DFT results

We ran RPBE-D3//r2SCAN+rVV10 on atomic N adsorbed on amorphous SiO2 with 2.1 OSiMe3 and 2.1 OH per nm² (coverage 0.69 per nm², reacted: CH3N (with CH3 from the surface, on Si)) (remark: not checked against measurements; one small patch, and a learned potential made the glass; the surface is metastable, as it has a lower form; other products may be lower) and found that its ΔE_ads, reactive, from the gas phase (exothermic < 0) is -3.32 eV. We ran optB88-vdW//rev-vdW-DF2 on RuOF adsorbed on Ru(0001) precovered with 5.9 N per nm² (1.02 nm² cell) (remark: the same calculation in rev-vdW-DF2 missed its lab check on clean surfaces) and found that its adsorption energy, with more negative values meaning stronger binding is -3.87 eV and its ΔE_ads relative to the clean surface (positive = weaker adsorption) is 1.03 eV. We ran PBEsol on r2SCAN geometries on the ISF lying in the (111) plane of gold in Fm-3m (ε∥ = +2% (biaxial, in-plane, tension positive)) (remark: not checked against measurements) and found that its fault energy per unit area is 72.0 mJ/m². We ran DFT (PBEsol) on LaRh3Si2 in Imma (DFT-r2SCAN optimised structure, c0 < a0 < b0) and found that its specific Sharvin conductance, (111) plane is 0.195 ×10¹⁵ S/m². When the reaction SiH4(g) + H* → SiH3* + H2(g) (exchange with a surface group; the molecule's Si atom gives one of its own H atoms to the leaving group, and takes the surface's) at a surface Si atom at a step's edge on step-and-terrace 4H-SiC(000-1) surface, H-covered, with a step height of one bilayer (2.62 nm² surface cell) is calculated with ωB97M-V//r2SCAN+rVV10 (remark: not checked against measurements), the activation barrier relative to the adsorbed state is 2.48 eV, the ETS relative to separated reactants is 2.22 eV, the backward barrier from the adsorbed products is 2.00 eV and the overall energy barrier including desorption (largest rise from any state to a later one) is 2.48 eV. We ran r2SCAN-D4/SMD//B3LYP-D4 on B-O bond cleavage in [BF(OH)2-OH]⁻ by HF in aqueous solution (extra explicit waters: 3, etchant: 1 M, mechanism: direct (no adduct), path: alternative to the lowest found) (remark: this method missed its lab check) and found that its Gibbs free energy of activation ΔG‡ at 25 °C for the greatest climb from the reactants or any previously reached minimum is 64.2 kJ/mol. When the reaction MoF6 → MoF5* + F* at a full inhibitor layer of aniline (bound by aniline → C6H6N* + ½ H2; 2.0 per nm²) on bare W(110) (1.48 nm² cell, gas at 10 Pa) is calculated with transition-state theory on r2SCAN+rVV10 (remark: not checked against measurements; an unconfirmed saddle; with estimated vibrations), the Arrhenius Ea of the reaction from the adsorbed state at 400 °C is 0.32 eV, the log10(A / s⁻¹) for the reaction from the adsorbed state at 400 °C is 13.2, the log10(k/s⁻¹) from the adsorbed state at 400 °C is 10.8 and the lg of the reactive collision probability at the surface at 400 °C is 0.0. When the N2 interstitial in amorphous In-Zn oxide with a cation ratio of In:Zn = 1:2 (at a site beside a void where it rests at charge 0 as an N2 molecule, with N bonded to In at 2.40 Å, and N bonded to Zn at 2.35 Å, Fermi level at the conduction band minimum, against N2 gas) is calculated with HSE06 (relaxed in HSE06) (remark: a learned potential made the glass; not checked against measurements; without dispersion; one site in one model), the E_form, charge state 0 is 1.65 eV.